compound & symmetry & theory & remark & formation enthalpy [eV per atom] \\
\hline
Ba2NiO4 & I4/mmm & OFR2 & doubtful: it includes the strain energy of another functional's geometry & -2.03 \\